Within hybrid DFT (HSE06), iron(III) selenide (Fe₂Se₃) (space group R3̄c) is found to have a theoretical band gap of 0.9 eV. Sr₃La₂Sb₄ (space group P4₁2₁2) was studied in DFT (r2SCAN), where its theoretical band gap equals 0.6 eV. hexagonal yttrium oxide (space group P3̄m1) was studied in r²SCANh, where its theoretical band gap equals 5.5 eV. When Y2O3 (Ia-3) is measured, the band gap is 5.6 eV (approximate). Within GW (G0W0@r²SCAN), Rh(NO₃)₃ (space group R3̄c) is found to have a theoretical band gap of 4.0 eV. AuIn₂GaO₅ (space group R3m) was studied in DFT (r2SCAN), where its theoretical band gap equals 0.2 eV. Ag₁₈Au₄Cd₁₆Zn₁₁S₁₀ (space group P4̄m2) was studied in r²SCAN+rVV10, where its theoretical band gap equals 0.0 eV. BaPoO3 (space group Imma) was studied in r²SCANh, where its theoretical band gap equals 0.4 eV. olivine manganese orthogermanate was studied in hybrid DFT (HSE06), where its theoretical band gap equals 2.9 eV. Within r²SCAN+rVV10, Cs₃RbPb₂Sn₂ (space group Ibca) is found to have a theoretical band gap of 0.8 eV. Fe₂Al (space group P3̄m1) was studied in r²SCAN+rVV10, where its theoretical band gap equals 0.0 eV. Within hybrid DFT (HSE06), K₅TbCu₈F₃₂ (space group P422) (remark: 4f levels left out) is found to have a theoretical band gap of 4.1 eV. Within hybrid DFT (HSE06), yttrium fluoride (YF₃) (space group Cmcm) is found to have a theoretical band gap of 9.9 eV. Mn5Te8 (space group F-43m) was studied in DFT (r2SCAN), where its theoretical band gap equals 0.0 eV. Li3In2Se4F (space group Cm) was studied in DFT (r2SCAN), where its theoretical band gap equals 1.9 eV. Li3Co3Ga4 (space group P-3) was studied in DFT (r2SCAN), where its theoretical band gap equals 0.0 eV. FeAl4 (space group C2/m) (no spin) was studied in DFT (r2SCAN), where its theoretical band gap equals 0.0 eV. Within r²SCAN+rVV10, Ti3NbAs5 (space group Cm) is found to have a theoretical band gap of 0.0 eV. K₃Mn₄Ta₃O₁₇ (space group P3m1) was studied in hybrid DFT (HSE06), where its theoretical band gap equals 2.9 eV. Within DFT (r2SCAN), ZrMo₂O₅ (space group C2/m) is found to have a theoretical band gap of 0.0 eV. FeNi₃Ge₃As (space group Pm) was studied in DFT (r2SCAN), where its theoretical band gap equals 0.0 eV. Within r²SCAN+rVV10, TaReSe₃ (space group Pm) (NM calculation) is found to have a theoretical band gap of 0.0 eV. Within hybrid DFT (HSE06), chalcopyrite BeSnP₂ is found to have a theoretical band gap of 1.6 eV. Within DFT (r2SCAN), W₄MnSi₂ (space group P2₁/m) is found to have a theoretical band gap of 0.0 eV. Within hybrid DFT (HSE06), Ba₂(VO)₃(PF₆)F₁₂ (space group R32) (NM calculation) is found to have a theoretical band gap of 5.8 eV. ZnSn2SiO5 (space group P21/c) was studied in r²SCAN+rVV10, where its theoretical band gap equals 2.1 eV. S (space group P3221) was studied in rev-vdW-DF2, where its theoretical band gap equals 1.8 eV. As measured, S (Fddd) has a band gap of 2.65 eV (298 K). Within GW (G0W0@HSE06), Al(N3)3 (space group Pm-3m) is found to have a theoretical band gap of 7.2 eV. Within DFT (r2SCAN), Sc3AlCrN5 (space group R3m) is found to have a theoretical band gap of 1.2 eV. Within DFT (r2SCAN), Sn3VO5 (space group Pmmn) is found to have a theoretical band gap of 1.5 eV. CdAl₂SnAs₄ (space group I4̄) was studied in hybrid DFT (HSE06), where its theoretical band gap equals 1.2 eV. Y₂SnSe₄ (space group Pnma) was studied in hybrid DFT (HSE06), where its theoretical band gap equals 2.0 eV. Lu3CuO5 (space group Pm) was studied in DFT (r2SCAN), where its theoretical band gap equals 2.5 eV.